1. Li2SrGeS4 (#121), missing Li atom, at the defect's most favorable μ limit: r2SCAN with HSE06 band edges (remark: further charges may be stable) ΔE_f(q = +3) with the Fermi energy at the VBM 1.02 eV, ΔE_f(q = +1) with the Fermi energy at the VBM 0.87 eV, ΔE_f(q = 0) with the Fermi energy at the VBM 1.06 eV, ΔE_f(q = -1) with the Fermi energy at the VBM 1.74 eV
2. Ho3PON4(112) surface (#140), top layer a half-occupied layer of P2O2, then N: r2SCAN meta-GGA out-of-plane displacement of outer phosphorus atoms (positive away from the slab centre) -0.29 Å, out-of-plane displacement of outer oxygen atoms (positive away from the slab centre) -0.31 Å